First-principles data

With PBE+D3(BJ), we obtain for MgZnO₂ (112̄0) (space group No. 166) (7.6 Å thick) (remark: doubtful: it includes the strain energy of another functional's geometry) a surface energy of 2.18 J/m².